We ran r2SCAN with semicore states on an O atom (bonded to 4 In at 2.11 to 2.21 Å) in a-InGaZnO4 (low density, 5.53 g/cc) (defect-free, quenched sample 6) (remark: such values missed their lab check; a learned potential made the glass) and found that its quadrupole coupling C_Q of ¹⁷O is 1.11 MHz.